Calculated properties

β-V2O5 [P21/m], interstitial H
functional: the study of a defect in HSE06 (on r²SCAN+rVV10's structures)
defect's deepest level by HSE06, from the nearer band edge: 0.48 eV
interstitial hydrogen's donor level below the conduction-band bottom, by HSE06: 0.48 eV